Calculations on CdI2-type GeI$_{2}$ with r2SCAN0 yield a formation energy from the elements of -0.30 eV atom⁻¹. Experiment gives it a formation enthalpy of -88.002 kJ/mol (298 K). With DFT-HSE06, we obtain for Cu3SbSe3 (Pnma) a calculated minimum direct band gap of 1.73 eV.